compound	space group	functional	remark	ΔEf [eV/atom]
Ti2Hf	P-62m, hexagonal	WC	doubtful: it includes the strain energy of another functional's geometry	0.04
Cd2SnSe2S2	Fmm2	r2SCAN	-	-0.63